We ran r2SCAN on TiN on 2.75 nm HfO2 and 0.4 nm SiO2, cap plane with 1 Al and 1 Sc, oxygen plane with 3 vacant, contact plane with 4 vacant and found that its VGS(th) is 0.573 V, its log10 of the gate leakage current density is -8.17 A/cm², its channel charge per unit area is 1.95 10¹²/cm² and its effective WF is 4.78 eV.
When TiC on 1.8 nm HfO2 and 0.7 nm SiO2, cap plane with 1 Ti, oxygen plane with 2 N, contact plane with 4 Hf is calculated with PBE, the VGS(th) is -0.112 V, the effective WF is 4.09 eV and the work of separation is 6.23 J m-2.